First-principles data

| Crystal | Method | Remark | Work of separation (WoS) [J/m2] |
|---|---|---|---|
| cubic Ta(110) on top of tetragonal HfO$_2$(101), fit 2 | r2SCAN+rVV10 | this method failed a lab check: work of separation | 2.30 |